Calculations on monoclinic CdHg<sub>2</sub>S<sub>3</sub> [Cc] with r2SCAN+rVV10 yield a density of 6.64 g cm⁻³, an energy above the convex hull of competing phases of 32 meV atom⁻¹ and an E<sub>coh</sub> of 2.40 eV atom⁻¹.